Calculated properties

We ran PBE on ordered CdSe$_{0.25}$Te$_{0.75}$ [Cm] (ε$_{biax}$ = -2.4% in the (100) plane) and found that its average volume per atom is 33.2 Å³/atom.